Simulation summary

Crystal  Symmetry  Case  Method  Remark  VBM depth below vacuum [eV]
KCaBrI2  P21/m  (100) surface, 17.5 Å film  SCAN+rVV10  -  6.61
Li3CuCl4  R3m, #160  (11-20)-oriented surface, d_slab = 7.6 Å  r²SCAN  -  5.23
Ag2PdF4  -  slab cut parallel to the (010) plane, thickness t ≈ 9 Å (ordered-cell indices), H substitution at the outermost F sites  HSEsol  -  6.51
Pb5SnSe6  Amm2, #38  2D sheet, 1L  rev-vdW-DF2  doubtful  4.47